* GaPdZr2 in No. 123: r2SCAN number of electrons in occupied 4d states per Zr atom 3.1, occupied Zr 4d band center relative to the Fermi level -1.98 eV, number of electrons in occupied 4d states per Pd atom 9.2, occupied Pd 4d band center relative to the Fermi level -3.67 eV, number of electrons in occupied 4s states per Ga atom 1.2, occupied Ga 4s band center relative to the Fermi level -6.74 eV